First-principles data

Formula & Symmetry & Case & Method & Remark & Isotropic aggregate V$_S$ [km/s] & Debye characteristic temperature from elastic data [K] \\
\hline
InGaAlP$_3$ & P3m1, No. 156 & - & GGA-PBEsol & - & 3.289 & 389.6 \\
Ag$_3$ZrSe$_4$ & Pc, No. 7 & - & PET-OMat-S (machine-learned potential) & - & 0.887 & 98.37 \\
Ta$_2$FeCu & P4/mmm, No. 123 & at the lattice parameters of Hf$_2$FeCu & r²SCAN & - & 1.664 & 222.2 \\
Y2TeS & R3m & - & HSE & - & 2.987 & 338.8 \\
Ca$_2$AgBiS$_4$ & P2/m, No. 10 & - & r²SCAN & - & 2.534 & 296.4 \\
PdNiCuSb & Pmmm, No. 47 & - & LDA & - & 2.128 & 298.5 \\
CrPtAl & P6$_3$/mmc, No. 194 & - & r²SCAN & not the ground state & 2.440 & 331.4 \\
YAgSe$_2$ & C2/m, No. 12 & - & GGA-PBEsol & - & 1.831 & 209.2 \\
U$_2$Fe$_3$Al & P6$_3$/mmc, No. 194 & - & r²SCAN & doubtful & 1.591 & 214.2 \\
GdYIn2Al4 & P4/mmm & - & HSE12s & - & 3.050 & 362.5 \\
Ag$_2$HgGeSe$_2$Te$_2$ & P1, No. 1 & P1 ordering, 50% unlike pairs & PET-OMat-S (machine-learned potential) & - & 1.168 & 124.7 \\
KBiSTe & Cm, No. 8 & - & PET-OMAD-S+D3(BJ) (machine-learned potential) & - & 1.564 & 167.5 \\
Ge$_2$TiSiO$_8$ & Pmmm, No. 47 & - & GGA-PBEsol & - & 5.157 & 810.5 \\
Fe$_5$BGe$_2$ & I4/mcm, No. 140 & - & r²SCAN & - & 2.896 & 428.1 \\
TaGe$_2$ & P4/nmm, No. 129 & - & HSE & - & 3.250 & 417.6 \\
HfZn3AlGa2 & C2/c & - & PET-MAD-S 1.6 (machine-learned potential) & - & 2.571 & 326.0 \\
PdSnSe$_4$ & P2$_1$/c, No. 14 & - & r2SCAN+rVV10 & - & 1.422 & 166.6 \\
Al$_2$NP & Pmn2$_1$, No. 31 & - & r²SCAN & - & 4.919 & 666.6 \\
AuGaClBr$_3$ & P1, No. 1 & - & GGA-PBEsol & - & 0.665 & 67.84 \\
HfMn$_2$AsP & P4/nmm, No. 129 & - & MACE-MPA-0 (machine-learned potential) & - & 2.154 & 297.5 \\
Y2CoPt3Si4 & P-4m2 & - & GGA-PBEsol & - & 2.501 & 329.7 \\
ZnAg$_2$SiTe$_3$S & P1, No. 1 & - & GGA-PBEsol & - & 1.782 & 200.0 \\
TaCu & Cmcm & - & r²SCAN & - & 2.011 & 274.8 \\
BaCa3Se4 & Cmmm & - & GGA-PBEsol & - & 2.637 & 287.4 \\